LiNO₃ [R-3c]; HSE06; formation energy: -0.95 eV per atom; vs expt.: formation enthalpy -1.001 eV/atom (298 K)
chalcopyrite CuAlS₂; HSE06+D3; theoretical band gap: 3.13 eV; vs expt.: band gap 3.49 eV (chalcopyrite, direct)